formula & system & method & remark & ΔBE(Hf 4f7/2) vs. the substrate peak [eV] \\
\hline
hydroxylated m-HfO$_{2}$($\bar{1}$11) with terminal and bridging OH coverages of 2.3 and 2.3 nm⁻² & surface Hf atom (bonded to 6 O, and to Cl of the adsorbate; 1.9 Å below the adsorbate-free surface's top heavy atom; one of 2 alike) beside intact adsorbed TiCl4, areal coverage of 0.76 per square nanometer & PBEsol ΔSCF on r²SCAN+rVV10 geometries & its lab check passed, but had no case like this; a bond of the surface opens; less sure for a transition metal in a compound & 0.00 \\